Calculated properties

Si(100)-(2×1), with one Cl on each dimer atom, SiCl4 adsorbed, 1.18 nm² cell, gas at 10 Pa by transition-state theory on HSE06-D3(BJ)//r2SCAN+rVV10 (remark: not checked against measurements) -> log10 of the fractional coverage of physisorbed or chemisorbed intact molecules in equilibrium with the gas at 250 °C, not counting reactions -9.0